AgYCaSrSe4 (space group P2/m) was studied in HSE06, where its density ρ equals 5.042 g/cm^3, its average nearest-neighbor distance equals 2.916 Å, its unit-cell edge length a equals 7.208 Å, its cell parameter along the b axis equals 4.211 Å, its cell parameter along the c axis equals 7.360 Å and its β angle of the conventional unit cell equals 109.2 degrees.
ZnNa2SiS4 (space group I-4) was studied in r2SCAN, where its density ρ equals 2.523 g/cm^3, its average nearest-neighbor distance equals 2.323 Å, its unit-cell edge length a equals 6.283 Å, its cell parameter along the c axis equals 8.926 Å and its ⟨d_NN⟩ (Na site, 4-fold coordination) equals 2.794 Å.
NaTlS (space group P4/nmm) was studied in HSE06, where its density ρ equals 5.561 g/cm^3, its average nearest-neighbor distance equals 2.814 Å, its unit-cell edge length a equals 4.771 Å, its cell parameter along the c axis equals 6.807 Å and its ⟨d_NN⟩ (Tl site, 9-fold coordination) equals 3.389 Å.
Within r2SCAN, CuAuAgSbSe4 (space group I-4) is found to have a density ρ of 6.533 g/cm^3, an average nearest-neighbor distance of 2.485 Å, a unit-cell edge length a of 5.762 Å, a cell parameter along the c axis of 12.34 Å, an average nearest-neighbor distance around Ag (CN = 4) of 2.633 Å and an average nearest-neighbor distance around Au (CN = 4) of 2.585 Å.